| formula | system | functional | remark | q_Bader of the reacting Cl atom at the transition state [e] |
|---|---|---|---|---|
| bare Mo(110) | reaction MoO2Cl2 → MoO2Cl* + Cl* at a full inhibitor layer of phenylphosphonic acid (bound by PhPO3H2 → PC6H6O3* + ½ H2; 2.0 per nm²), 1.54 nm² cell | r2SCAN+rVV10 | an unconfirmed saddle; other bonds change too | -0.61 |